When 3C-SiC (F-43m) with Bi on 0.926% of the C sites (4.5×10²⁰ cm⁻³) (periodic array of neutral dopants, at the undoped r2SCAN lattice, no spin-orbit coupling) is calculated with TASK on r²SCAN geometries (remark: not checked against measurements), the doping-induced shift of the lowest level of the split conduction band edge is -0.273 eV, the fraction of conduction-band-edge spectral weight in the lowest of the split levels is 32 %, the energy shift on doping of the second-lowest component of the split conduction band minimum is 0.029 eV and the spectral weight carried by the second-lowest level arising from the conduction-band-edge splitting is 66 %.
We ran HSE06 on r²SCAN geometries on InGaZnO4:Ta (R3m, 25% substitution on the In site, [Ta] = 3.1×10²¹ cm⁻³) (crystal with Ga and Zn in separate layers, periodic array of neutral dopants, at the undoped r2SCAN lattice, no spin-orbit coupling) (remark: not checked against measurements) and found that its doping-induced shift of the lowest majority-spin CBM sublevel is -0.344 eV, its spectral weight carried by the lowest component of the split majority-spin conduction band edge is 77 %, its shift ΔE of the second-lowest CBM-derived majority-spin level upon doping is 0.486 eV and its spectral weight of the second-lowest level into which the conduction band edge splits (majority spin) is 21 %.
We ran LAK on r²SCAN geometries on tellurium-doped silicon (Fd-3m) with a substitutional dopant concentration of 7.7×10²⁰ cm⁻³ (1.56 at.%) (periodic array of neutral dopants, at the undoped r2SCAN lattice, no spin-orbit coupling) (remark: not checked against measurements) and found that its doping-induced shift of the lowest level of the split conduction band edge is -0.197 eV, its fraction of conduction-band-edge spectral weight in the lowest of the split levels is 76 %, its energy shift on doping of the second-lowest component of the split conduction band minimum is -0.026 eV, its spectral weight carried by the second-lowest level arising from the conduction-band-edge splitting is 9 %, its doping-induced shift of the third-lowest CBM sublevel is 0.310 eV and its spectral weight of the third-lowest level into which the conduction band edge splits is 12 %.
When Ge (Fd-3m) with As on 1.85% of the Ge sites (8.1×10²⁰ cm⁻³) (periodic array of neutral dopants, at the undoped r2SCAN lattice, no spin-orbit coupling, conduction band edge taken at L) is calculated with HSE06 on r²SCAN geometries (remark: not checked against measurements), the doping-induced shift of the lowest level of the split conduction band edge is -0.159 eV, the fraction of conduction-band-edge spectral weight in the lowest of the split levels is 91 %, the energy shift on doping of the second-lowest component of the split conduction band minimum is 0.489 eV and the spectral weight carried by the second-lowest level arising from the conduction-band-edge splitting is 8 %.
When N-substituted 4H-SiC (P63mc, 6.25% of Si atoms replaced, dopant density 3.0×10²¹ cm⁻³) (periodic array of neutral dopants, site beside 4 C (quasi-cubic), at the undoped r2SCAN lattice, site symmetry m, no spin-orbit coupling) is calculated with HSE06 on r²SCAN geometries (remark: not checked against measurements; another form is close in energy, and other methods may prefer it), the minority-spin energy shift of the lowest split CBM component (doped minus undoped) is 0.043 eV, the spectral weight of the lowest level of the split conduction band edge (minority spin) is 28 %, the doping-induced conduction-band-edge shift ΔE_c for the second-lowest split component (minority spin) is 0.157 eV, the spectral weight of the second-lowest CBM-derived level (minority spin) is 25 %, the shift on doping of the third-lowest level into which the conduction band edge splits (minority spin) is 0.250 eV and the spectral weight of the third-lowest level into which the conduction band edge splits (minority spin) is 27 %.
When Si3Ge (P-4m2) with Bi on 2.08% of the Ge sites (2.5×10²⁰ cm⁻³) (ordered alloy, periodic array of neutral dopants, at the undoped r2SCAN lattice, no spin-orbit coupling) is calculated with LAK on r²SCAN geometries (remark: not checked against measurements), the doping-induced shift of the lowest level of the split conduction band edge is -0.104 eV, the fraction of conduction-band-edge spectral weight in the lowest of the split levels is 89 %, the energy shift on doping of the second-lowest component of the split conduction band minimum is 0.222 eV and the spectral weight carried by the second-lowest level arising from the conduction-band-edge splitting is 7 %.
When heavily tin-doped ZnO (P63mc, 2.78% of the zinc replaced, 1.2×10²¹ dopant atoms/cm³) (periodic array of neutral dopants, at the undoped r2SCAN lattice, no spin-orbit coupling) is calculated with HSE06 on r²SCAN geometries (remark: not checked against measurements; the conduction band edge is ill-defined), the doping-induced shift of the lowest level of the split conduction band edge is -0.803 eV, the fraction of conduction-band-edge spectral weight in the lowest of the split levels is 69 %, the energy shift on doping of the second-lowest component of the split conduction band minimum is 1.023 eV and the spectral weight carried by the second-lowest level arising from the conduction-band-edge splitting is 30 %.
We ran TASK on r²SCAN geometries on GaAs (F-43m) with C on 3.7% of the Ga sites (8.1×10²⁰ cm⁻³) (periodic array of neutral dopants, at the undoped r2SCAN lattice, no spin-orbit coupling) (remark: not checked against measurements; the conduction band edge is ill-defined) and found that its doping-induced shift of the lowest level of the split conduction band edge is -1.365 eV, its fraction of conduction-band-edge spectral weight in the lowest of the split levels is 20 %, its energy shift on doping of the second-lowest component of the split conduction band minimum is 0.151 eV and its spectral weight carried by the second-lowest level arising from the conduction-band-edge splitting is 74 %.
When Al-substituted Si3Ge (P-4m2, 12.5% of the Ge sublattice, dopant concentration 1.5×10²¹ cm⁻³) (ordered alloy, periodic array of neutral dopants, at the undoped r2SCAN lattice, no spin-orbit coupling) is calculated with LAK on r²SCAN geometries (remark: not checked against measurements), the doping-induced shift of the lowest level of the split conduction band edge is 0.131 eV, the fraction of conduction-band-edge spectral weight in the lowest of the split levels is 90 %, the energy shift on doping of the second-lowest component of the split conduction band minimum is 0.425 eV and the spectral weight carried by the second-lowest level arising from the conduction-band-edge splitting is 7 %.
We ran LAK on r²SCAN geometries on nitrogen-doped silicon (Fd-3m) with a substitutional dopant concentration of 3.9×10²⁰ cm⁻³ (0.781 at.%) (periodic array of neutral dopants, at the undoped r2SCAN lattice, site symmetry 3m, no spin-orbit coupling) (remark: not checked against measurements; another form is close in energy, and other methods may prefer it) and found that its minority-spin energy shift of the lowest split CBM component (doped minus undoped) is -0.095 eV, its spectral weight of the lowest level of the split conduction band edge (minority spin) is 52 %, its doping-induced conduction-band-edge shift ΔE_c for the second-lowest split component (minority spin) is 0.103 eV, its spectral weight of the second-lowest CBM-derived level (minority spin) is 26 %, its shift on doping of the third-lowest level into which the conduction band edge splits (minority spin) is 0.220 eV and its spectral weight of the third-lowest level into which the conduction band edge splits (minority spin) is 19 %.
We ran LAK on r²SCAN geometries on GaAs (F-43m) with N on 3.12% of the As sites (6.9×10²⁰ cm⁻³) (periodic array of neutral dopants, at the undoped r2SCAN lattice, no spin-orbit coupling) (remark: not checked against measurements; the conduction band edge is ill-defined) and found that its doping-induced shift of the lowest level of the split conduction band edge is -0.666 eV, its fraction of conduction-band-edge spectral weight in the lowest of the split levels is 49 %, its energy shift on doping of the second-lowest component of the split conduction band minimum is 0.198 eV and its spectral weight carried by the second-lowest level arising from the conduction-band-edge splitting is 41 %.
When GaAs (F-43m) with O on 1.56% of the As sites (3.4×10²⁰ cm⁻³) (periodic array of neutral dopants, at the undoped r2SCAN lattice, no spin-orbit coupling) is calculated with r²SCAN (remark: not checked against measurements; the conduction band edge is ill-defined), the doping-induced shift of the lowest level of the split conduction band edge is -0.798 eV, the fraction of conduction-band-edge spectral weight in the lowest of the split levels is 29 %, the energy shift on doping of the second-lowest component of the split conduction band minimum is 0.173 eV and the spectral weight carried by the second-lowest level arising from the conduction-band-edge splitting is 63 %.
When InP (F-43m) with Ge on 6.25% of the In sites (1.2×10²¹ cm⁻³) (periodic array of neutral dopants, at the undoped r2SCAN+rVV10 lattice, no spin-orbit coupling) is calculated with r²SCAN (remark: not checked against measurements; its carriers are neither clearly free nor bound; the conduction band edge is ill-defined), the doping-induced shift of the lowest majority-spin CBM sublevel is -0.315 eV, the spectral weight carried by the lowest component of the split majority-spin conduction band edge is 83 %, the shift ΔE of the second-lowest CBM-derived majority-spin level upon doping is 0.869 eV and the spectral weight of the second-lowest level into which the conduction band edge splits (majority spin) is 15 %.
When nitrogen-doped silicon (Fd-3m) with a substitutional dopant concentration of 7.7×10²⁰ cm⁻³ (1.56 at.%) (periodic array of neutral dopants, at the undoped r2SCAN lattice, site symmetry 3m, no spin-orbit coupling) is calculated with LAK on r²SCAN geometries (remark: not checked against measurements; another form is close in energy, and other methods may prefer it), the minority-spin energy shift of the lowest split CBM component (doped minus undoped) is -0.123 eV, the spectral weight of the lowest level of the split conduction band edge (minority spin) is 51 %, the doping-induced conduction-band-edge shift ΔE_c for the second-lowest split component (minority spin) is 0.121 eV, the spectral weight of the second-lowest CBM-derived level (minority spin) is 21 %, the shift on doping of the third-lowest level into which the conduction band edge splits (minority spin) is 0.301 eV and the spectral weight of the third-lowest level into which the conduction band edge splits (minority spin) is 24 %.
We ran r²SCAN on InGaZnO4 (space group R3m) with 4% Sb substitution on the Ga sublattice (4.9×10²⁰ cm⁻³) (crystal with Ga and Zn in separate layers, periodic array of neutral dopants, at the undoped r2SCAN lattice, no spin-orbit coupling) (remark: not checked against measurements; the conduction band edge is ill-defined) and found that its doping-induced shift of the lowest level of the split conduction band edge is -0.449 eV, its fraction of conduction-band-edge spectral weight in the lowest of the split levels is 61 %, its energy shift on doping of the second-lowest component of the split conduction band minimum is 0.510 eV and its spectral weight carried by the second-lowest level arising from the conduction-band-edge splitting is 39 %.
We ran LAK on r²SCAN geometries on heavily doped InP (F-43m) with 3.12% substitution of P by O ([O] = 6.1×10²⁰ cm⁻³) (periodic array of neutral dopants, at the undoped r2SCAN+rVV10 lattice, no spin-orbit coupling) (remark: not checked against measurements; its carriers are neither clearly free nor bound; the conduction band edge is ill-defined) and found that its doping-induced shift of the lowest level of the split conduction band edge is -0.858 eV, its fraction of conduction-band-edge spectral weight in the lowest of the split levels is 42 %, its energy shift on doping of the second-lowest component of the split conduction band minimum is 0.334 eV and its spectral weight carried by the second-lowest level arising from the conduction-band-edge splitting is 50 %.